crystal	case	functional	remark	result
reaction step from MoO2Cl2* and AlH3* to AlH3Cl* and MoO2Cl* on the Mo(110) facet	-	r2SCAN+rVV10//rev-vdW-DF2	this method puts whole depositions too far uphill; a bond is so stretched that an adsorbate may be little more than its pieces	reaction energy E_rxn, non-interacting separate adsorbates 0.07 eV
Nb on W's site beside an adatom of H in free-standing monolayer 2H-WS2	-	dielectric-dependent range-separated hybrid r2SCAN	the same atoms are lower as another defect; such values missed their lab check	trap level E_t − E_v (0/-) 2.60 eV; trap depth E_c − E_t (0/-) 0.33 eV; (0/-1) transition level referenced to vacuum -3.83 eV
bare TiSi2 (C54) (001)	reaction MoCp2H2 → C10H11Mo* + H* (by C-H scission, with further changes of bonds; MoCp2H2 = bis(cyclopentadienyl)dihydridomolybdenum), 1.57 nm² cell, gas at 10 Pa	transition-state theory on optB88-vdW//r2SCAN+rVV10	r2SCAN+rVV10 missed its lab check on sticking probabilities; a higher saddle may lie on the way; the adsorbed molecule has a nearly broken bond; the slab has a lower form; with estimated vibrations	decadic logarithm of the rate coefficient in s⁻¹ for reaction out of the adsorbed state at 250 °C 10.3
am-InGaZnO4 with a surface OH concentration of 6.9 per nm²	intact adsorbed MoO2Cl2, coverage 0.86 per nm²	r2SCAN on r2SCAN+rVV10 geometries	one small patch, and a learned potential made the glass; the surface is metastable, as it has a lower form; partly dissociated, with a bond stretched by over 18%; at best metastable, as a reacted form is lower; a bond of the surface opens	adsorbate-induced vacuum level shift relative to the adsorbate-free surface 0.31 eV
methylated a-SiO2 (SiOCH model) with 2.8 Si-CH3 and 1.4 OH per nm²	reaction O-H* + WCl5 → O-WCl4* + HCl, 1.45 nm² cell, gas at 10 Pa	transition-state theory on HSE06-D3(BJ)//r2SCAN+rVV10	r2SCAN+rVV10 missed its lab check on sticking probabilities; one patch of a glass that a learned potential made; the slab may have a lower form	Arrhenius activation energy of the surface reaction starting from the adsorbed state at 250 °C 0.51 eV; decadic logarithm of the rate coefficient in s⁻¹ for reaction out of the adsorbed state at 250 °C 7.5; log10(k_−1/s⁻¹) for the reverse step at 250 °C 8.3; decadic logarithm of the reaction probability per incident molecule at 250 °C -1.3
reaction Mo(CH3NCH2)* → Mo* + CH3NCH2* on Mo/N-terminated β-Mo2N(001)	-	harmonic transition-state theory on rev-vdW-DF2	this method missed its lab check on barriers; the barrier may be too low, as DFT didn't follow the whole path	log10 of the rate constant of the forward reaction in s⁻¹ at 200 °C 6.4; log10 of the rate constant of the forward reaction in s⁻¹ at 300 °C 7.7; log10 of the rate constant of the forward reaction in s⁻¹ at 400 °C 8.6; log10(k_rev/s⁻¹) at 300 °C, per site at unit coverages 6.8
ZrO2 (polar orthorhombic, No. 29) doped with Sc and Ta on 6.25% and 6.25% of the cation sites respectively	stress-free, one quasi-random Zr28Sc2Ta2O64 cell, uniform polarization reversal with oxygen crossing the cation planes, through Pbcm	r2SCAN+rVV10	this method missed its lab check; real films switch at far lower fields	E_c (intrinsic, max. path slope, forward) 13.9 MV/cm; backward intrinsic coercive field (maximum-slope estimate from the switching path) 13.9 MV/cm
amorphous TiO2 with 4.1 OH per nm²	reaction pyridine → C5H5N(H)* (in which the surface's O-H bond parts, with what it took from the surface in brackets), 1.46 nm² cell	rev-vdW-DF2//r2SCAN+rVV10	not checked against measurements; one patch of a glass that a learned potential made	adsorbed-product state energy with respect to the isolated reactants -1.40 eV
amorphous 1:4:1 indium-gallium-zinc oxide	O atom (bonded to 3 Ga; 2.73 Å from the defect) at an O vacancy holding one H (charge +1; as H on metal; the missing O was bonded to 1 In and 2 Ga; nearest metals Ga at 1.7 Å, Ga at 1.9 Å, In at 2.2 Å, Ga at 3.4 Å and In at 3.4 Å)	r²SCAN	not checked against measurements; a learned potential made the glass; without the cell's charged background, about 0.2 eV higher per unit of positive charge; with the core hole its sign may differ	initial-state chemical shift of the O 1s binding energy from its mean in the defect-free film 0.45 eV; initial-state oxygen 1s core-electron binding energy minus that of the same atom without the defect 0.34 eV
substrate-free Hf0.5Zr0.5O2 film with a thickness of 2 cation layers, cut parallel to the (111) plane of the polar Pca21 crystal	polar axis c, Hf and Zr in alternate planes, with 4 H2O taken up on each face per 45 Å² cell	r2SCAN on r2SCAN+rVV10 geometries	not checked against measurements; includes the effect of the field from its faces' net charge	surface excess energy per unit area relative to the parent crystal and gaseous H2O at 0 K, averaged over both sides -0.303 J/m²; E_rel w.r.t. monoclinic P21/c bulk and H2O(g) at 0 K -160.1 meV per cation
pristine AlN(10-10)	C atom (bonded to 3 H and Si; one of 3 alike) of intact adsorbed SiMe3Cl, coverage 1.08 per nm²	r2SCAN ΔSCF on r2SCAN+rVV10 geometries	its lab check passed, but had no case like this; at best metastable, as a reacted form is lower	C 1s XPS binding energy referred to the vacuum level of the surface before adsorption and calibrated to a single measured peak 289.71 eV
amorphous In-Ga-Zn oxide (In:Ga:Zn = 4:2:3)	O atom (bonded to 1 In, 1 Ga and 1 Zn; 3.49 Å from the defect) at interstitial H (charge -1; as H on metal; nearest metals In at 1.8 Å, Zn at 1.8 Å, Ga at 2.8 Å, In at 2.9 Å and Zn at 3.0 Å)	r²SCAN	not checked against measurements; a learned potential made the glass; usually not the lowest form at this charge; without the cell's charged background, about 0.2 eV higher per unit of positive charge; with the core hole its sign may differ	initial-state chemical shift of the O 1s binding energy from its mean in the defect-free film -0.05 eV; initial-state oxygen 1s core-electron binding energy minus that of the same atom without the defect -0.05 eV
Ga-Zn-O in the amorphous phase (Ga:Zn at. ratio 5:1)	O atom (bonded to 3 Ga; 3.25 Å from the defect) at an O vacancy holding one H (charge -1; as H on metal; the missing O was bonded to 2 Ga and 2 Zn; nearest metals Ga at 1.4 Å, Ga at 1.7 Å, Ga at 2.1 Å, Ga at 3.0 Å and Ga at 3.6 Å)	HSE06 on r2SCAN geometries	such values missed their lab check; a learned potential made the glass; metals trap two of the electrons, and in HSE06 such forms are almost never as stable as charge +1; the sign means little, as η is near 1	C_Q(¹⁷O) -4.42 MHz
B3 AlSb	Ni interstitial defect (Ni_i)	DD-RSH-CAM	a lower state may be missing; a charge may not be stable; this method missed its lab check on levels	ZPL (h⁺ capture at q = 0) 1.44 eV; E_rel (h⁺ capture at q = 0) 0.11 eV; average phonon energy for hole capture in charge state 0 32 meV; lower limit on the Huang–Rhys factor for hole capture by a center of charge 0 3.6; crossing-point barrier for nonradiative multiphonon hole capture by the center in charge state 0 3.86 eV; vertical emission energy for radiative hole capture by the 0 state 1.33 eV
diamond (C)	As–vacancy pair (V_C–As_C), in its lowest form at each charge	HSE06	-	hydrostatic strain-induced shift in formation energy for charge state q = 0 at ΔV/V = -1.5% 220 meV; hydrostatic strain-induced shift in formation energy for charge state q = 0 at ΔV/V = +1.5% -220 meV; change in defect formation energy at -2% biaxial strain in the (001) plane, most favorable orientation, charge state 0 397 meV; change in defect formation energy at +2% biaxial strain in the (001) plane, most favorable orientation, charge state 0 -611 meV; strain-induced shift in formation energy for the lowest-energy defect orientation, uniaxial stress along [110], -1% strain, q = 0 -45 meV; strain-induced shift in formation energy for the lowest-energy defect orientation, uniaxial stress along [110], +1% strain, q = 0 -318 meV
amorphous HfO2 film surface with an areal OH density of 6.7/nm²	reaction O-[C4H12NSi]* + MoCl5 → O-MoCl4* + [C4H12NSi]Cl at a full inhibitor layer of bis(dimethylamino)dimethylsilane (bound by SiMe2(NMe2)2 + H* → SiC4H12N* + C2H7N; 1.7 per nm²), 1.19 nm² cell, gas at 10 Pa	transition-state theory on optB88-vdW//r2SCAN+rVV10	not checked against measurements; an unconfirmed saddle; one patch of a glass that a learned potential made; other bonds change too; with estimated vibrations	log10 of the site-normalized net reaction rate in s⁻¹ at 250 °C, with competing channels neglected 0.0; log10 of the site-normalized net reaction rate in s⁻¹ at 400 °C, with competing channels neglected -0.4; log10 of the site-normalized net reaction rate in s⁻¹ at 550 °C, with competing channels neglected -0.5